Crystal & Symmetry & Method & Result \\
\hline
Ca4RhPd2 & R-3m & DFT (r2SCAN) & abs. cross section per particle volume (small sphere in water, 400–700 nm) 38 μm²/μm³; abs. cross section per particle volume (small sphere in water, 700–1350 nm) 5.3 μm²/μm³ \\
CsNaPaCl6 & P-31c & r2SCAN+rVV10 & centroid of the occupied Cl 3p PDOS (E_VBM = 0) -4.01 eV \\
C7H14Br2O3 & Pmn21 & r2SCAN+rVV10 & NN C–H separation 1.08 Å; NN C–O separation 1.42 Å; NN C–Br separation 1.94 Å \\
SrAg2ZnF8 & P-1 & DFT (r2SCAN) & average spin moment per Ag atom including induced moments 1 Bohr magnetons \\
TaNb5Pt2 & P-4m2 & DFT (r2SCAN) & R at λ = 450 nm 68 %; R at λ = 550 nm 65 %; R at λ = 633 nm 65 %; R at λ = 650 nm 65 % \\
Sr3Rh2Zn3 & Pnma & DFT (r2SCAN) & N(E_F) 0.51 per eV per atom \\
TlSrHoCl6 & P-31c & r2SCAN+rVV10 & mean atomic volume 32 Å3/atom \\
Pd5Cu2Al & Pbam & DFT (r2SCAN) & palladium 4d density of states at the Fermi energy per eV per palladium atom 0.19; copper 3d density of states at the Fermi energy per eV per copper atom 0.13; aluminum 3p density of states at the Fermi energy per eV per aluminum atom 0.23 \\